DFT results

Q: What does PBEsol give for Rb₂Ga₂Se₃S (No. 1)?
A: The V/N is 30.4 Å³/atom.

Task: estimate the MACE-MPA-0 (machine-learned potential) result for Pt₂AuZn₆ (No. 12).
Answer: V/N 14.9 Å³/atom

Q: What does SevenNet-0 (machine-learned potential) give for OsRu₈As₆ (No. 148)?
A: The formation enthalpy is -0.05 eV/atom.

Q: What does HSE06 give for a neutral B vacancy defect in BSiPN₄ (No. 146) (56-atom cell)?
A: The theoretical widest band gap in the vicinity of the Fermi level is 3.692 eV, the theoretical electronic gap between occupied and empty levels is 1.103 eV, the net spin magnetic moment per cell is 3 μ_B and the maximum local spin moment is 0.527 μ_B.

Q: What does HLE17 give for a film with its surfaces parallel to the (001) planes of DyTiGe (about 8 Å thick, with Sc for the outermost Dy)?
A: The electronic density of states near the Fermi level (within about 0.2 eV) is 0.611 states/eV per atom, the spin polarization ratio near the Fermi energy is 15.59 % and the maximum local spin moment is 1.014 μ_B.

Task: estimate the r²SCAN result for chalcopyrite cadmium germanium arsenide.
Answer: onset of the high-absorption region (α ≥ 10/μm) 1.501 eV, reflectance (589 nm) 41.60 %, real part of the complex refractive index at 589 nm 3.773, 589 nm extinction coefficient 1.750, real part of the complex refractive index at 193 nm 1.354 and 193 nm extinction coefficient 2.298
Measurements on CdGeAs2 (I-42d) find a refractive index of 3.4 (single crystal, 298 K, zero-frequency limit, electronic part only).

Q: What does HSE06 give for Bi-site Pb (next to 3 Bi and 3 Se) in SnBiSe (No. 156) (1 in 8)?
A: The theoretical electronic gap between occupied and empty levels is 0.000 eV.

Q: What does PBEsol give for a neutral F interstitial in ZnCN₂ (zinc cyanamide) (No. 166) (32-atom cell) (remark: doubtful)?
A: The net spin magnetic moment per cell is 0.499 μ_B and the maximum local spin moment is 0.103 μ_B.

Q: What does AM05 give for Pb substituting for Sn (site 1 of 2) in In5Sn3 (P4/mmm) (16.7% Pb)?
A: The electronic density of states near the Fermi level (within about 0.4 eV) is 0.490 states/eV per atom.

Task: estimate the HSE06 result for WMo₂O₆(100) surface (No. 136) (4.9 Å film) (remark: doubtful: it includes the strain energy of another functional's geometry).
Answer: γ_surf 1.51 J/m²

Task: estimate the revTPSS result for O-site P (4-fold site) in SrSnO₃ (strontium stannate) (No. 74) (16.7% P).
Answer: net spin magnetic moment per cell 1 μ_B and maximum local spin moment 0.346 μ_B

Q: What does r²SCAN give for Pt₄Cu(101) surface (No. 87) (9.8 Å film)?
A: The electronic density of states near the Fermi level (within about 0.2 eV) is 1.332 states/eV per atom.

Q: What does PBEsol give for GeSiC (No. 119)?
A: The formation enthalpy is 0.33 eV/atom.

Q: What does r²SCAN give for a neutral Si-on-Sn antisite (next to 2 Ge and 2 Si) in Si₅Ge₃Sn₂ (No. 8) (30-atom cell, from the pure elements)?
A: The formation enthalpy is -0.16 eV.

Task: estimate the HSEsol+SOC result for BiSO(100) surface (No. 139) (3.9 Å film).
Answer: electron affinity 3.54 eV

Task: estimate the TPSS result for Ag₂Al₂S₃Te (No. 5).
Answer: formation enthalpy -0.61 eV/atom